formula & case & theory & min. Pd-Pd bond distance [Å] & length of the longest palladium–palladium bond [Å] & d(Pd–C_ads) [Å] \\
\hline
clean Pd(111) & surface Pd atom (bonded to 9 Pd, and to 2 C of the adsorbate; 0.1 Å above the adsorbate-free surface's top heavy atom; one of 2 alike) beside intact adsorbed pyridine, coverage 0.95 per nm² & r2SCAN+rVV10 & 2.70 & 2.95 & 2.21 \\